Simulation summary

compound, symmetry, case, method, shortest oxygen-silicon distance [angstrom], O offset from the closest perfect-lattice Co position (a vacancy) [angstrom]
CoSi2, Fm-3m, "interstitial O, most stable site, O next to 2 Si, host Co displaced off the lattice sites", r²SCAN, 1.73, 0.97